Simulation summary

Nb₃VN₄ [Pm3̄m]
functional: DFT-PBE
density of states within about 0.2 eV of the Fermi energy: 0.561 states/eV per atom
largest atomic spin magnetic moment: 1.332 μ_B

B2 TiPt
functional: DFT-PBE
density of states within about 0.2 eV of the Fermi energy: 1.403 states/eV per atom
mean magnitude of the group velocity on the Fermi surface: 3.932 10⁵ m/s

VWCrN₃ [P3m1], on the lattice of TaWCrN3
functional: DFT-PBEsol
density of states within about 0.2 eV of the Fermi energy: 0.709 states/eV per atom
near-EF spin polarization: 35.65 %
largest atomic spin magnetic moment: 0.909 μ_B

palladium sulfide [P6₃/mmc]
functional: DFT-PBEsol
density of states within about 0.2 eV of the Fermi energy: 0.493 states/eV per atom
mean magnitude of the group velocity on the Fermi surface: 3.797 10⁵ m/s

Pb₂CuS₃ [P6̄]
functional: DFT (LDA)
density of states within about 0.2 eV of the Fermi energy: 0.757 states/eV per atom

indium(III) telluride, sheet, on the lattice of Sb2Te3
functional: DFT-PBE
remark: doubtful
density of states within about 0.2 eV of the Fermi energy: 0.397 states/eV per atom

NiSi2 [Fm-3m]
functional: DFT-PBE
density of states within about 0.2 eV of the Fermi energy: 0.295 states/eV per atom
mean magnitude of the group velocity on the Fermi surface: 6.650 10⁵ m/s

Zr₂AlC MAX phase
functional: DFT-PBE
density of states within about 0.2 eV of the Fermi energy: 0.329 states/eV per atom

2H-tantalum disulfide [P6₃/mmc]
functional: rev-vdW-DF2
density of states within about 0.2 eV of the Fermi energy: 0.760 states/eV per atom

TiNb₂N₃ [P3̄m1]
functional: DFT-PBE
density of states within about 0.2 eV of the Fermi energy: 0.425 states/eV per atom

Pb₂ZnSeTe₂ [I4mm]
functional: DFT (LDA)
remark: doubtful
density of states within about 0.2 eV of the Fermi energy: 0.103 states/eV per atom

RuCoPdSi₆ [P3m1]
functional: DFT-PBE
density of states within about 0.2 eV of the Fermi energy: 0.332 states/eV per atom

TiWN [Cm], -2.25% biaxial strain in the (001) plane
functional: DFT-PBEsol
density of states within about 0.2 eV of the Fermi energy: 0.357 states/eV per atom
elastic strain energy: 19.17 meV atom⁻¹
⟨σ∥⟩ (tension positive): -11.56 GPa

In₄S₃Te₃ [C2/m], -1% biaxial strain in the (100) plane
functional: r2SCAN+rVV10
density of states within about 0.2 eV of the Fermi energy: 0.115 states/eV per atom
elastic strain energy: 1.768 meV atom⁻¹
⟨σ∥⟩ (tension positive): -1.019 GPa

HfTa₂NbN₄ [P6̄m2], +2.4% biaxial strain in the (0001) plane
functional: DFT-PBEsol
density of states within about 0.2 eV of the Fermi energy: 0.253 states/eV per atom
elastic strain energy: 26.64 meV atom⁻¹
⟨σ∥⟩ (tension positive): 16.00 GPa

TaPtS₄ [P2/m]
functional: optB88-vdW
density of states within about 0.2 eV of the Fermi energy: 0.567 states/eV per atom